Computed values

compound; symmetry; functional; density ρ [g/cm3]; ⟨dNN⟩ [Å]; a [Å]; c lattice constant [Å]; average Ta-site bond length (4 nearest neighbors) [Å]
TaMo2SiC4; P3m1; r2SCAN meta-GGA; 7.595; 1.978; 3.422; 9.678; 2.084